Calculated properties

Crystal & Method & Remark & Reaction barrier measured from the adsorbed reactant [eV] \\
\hline
surface reaction CNH_ads → NH_ads + C_ads at the Co/Si-terminated (110) surface of CoSi2 & rev-vdW-DF2 & this method missed its lab check & 1.03 \\